Computed values

With r²SCAN, we obtain for PtZr4 in I4/mmm a density of states at the Fermi energy including spin-orbit interaction of 0.95 per eV per atom and a SOC-corrected cohesive energy of 5.93 eV atom⁻¹.
With r²SCAN, we obtain for Pt4Zr3 in R-3 a density of states at the Fermi energy including spin-orbit interaction of 0.53 per eV per atom and a SOC-corrected cohesive energy of 6.47 eV atom⁻¹.
Calculations on Zn8Ir4Mg in I4/mmm with r²SCAN yield a density of states at the Fermi energy including spin-orbit interaction of 0.32 per eV per atom and a SOC-corrected cohesive energy of 3.26 eV atom⁻¹.
With r²SCAN, we obtain for MnWY2Si2C in Cm a density of states at the Fermi energy including spin-orbit interaction of 0.42 per eV per atom and a SOC-corrected cohesive energy of 5.73 eV atom⁻¹.
With r²SCAN, we obtain for In5IrY in P4/mmm a density of states at the Fermi energy including spin-orbit interaction of 0.30 per eV per atom.
With r²SCAN, we obtain for Al2CoTa3C in Fd-3m a density of states at the Fermi energy including spin-orbit interaction of 0.37 per eV per atom and a SOC-corrected cohesive energy of 6.61 eV atom⁻¹.
Calculations on NiAs-type MnSb in P63/mmc with r²SCAN yield a density of states at the Fermi energy including spin-orbit interaction of 0.39 per eV per atom.
Calculations on K2TlTeS in P21/m with r²SCAN+rVV10 yield a density of states at the Fermi energy including spin-orbit interaction of 0.12 per eV per atom.
Calculations on SnPd4CaP2 in P4/mmm with r²SCAN yield a density of states at the Fermi energy including spin-orbit interaction of 0.39 per eV per atom.
Calculations on Ir4Fe3Cr in I4/mmm with r²SCAN yield a density of states at the Fermi energy including spin-orbit interaction of 0.61 per eV per atom and a SOC-corrected cohesive energy of 5.54 eV atom⁻¹.
Calculations on SnNiMg14 in Amm2 with r²SCAN yield a density of states at the Fermi energy including spin-orbit interaction of 0.35 per eV per atom.
With r²SCAN, we obtain for NiMoWB2 in Imm2 a density of states at the Fermi energy including spin-orbit interaction of 0.29 per eV per atom.
Calculations on mercury selenide in Pmmn with r²SCAN+rVV10 yield a density of states at the Fermi energy including spin-orbit interaction of 0.002 per eV per atom.
With r²SCAN, we obtain for IrRh5Zr6 in Immm a density of states at the Fermi energy including spin-orbit interaction of 0.80 per eV per atom and a SOC-corrected cohesive energy of 6.33 eV atom⁻¹.
Calculations on ZnIrLaCa in Amm2 with r²SCAN yield a density of states at the Fermi energy including spin-orbit interaction of 0.64 per eV per atom and a SOC-corrected cohesive energy of 3.97 eV atom⁻¹.
With r²SCAN, we obtain for NiCoFeTa in Pmmm a density of states at the Fermi energy including spin-orbit interaction of 0.33 per eV per atom and a SOC-corrected cohesive energy of 5.44 eV atom⁻¹.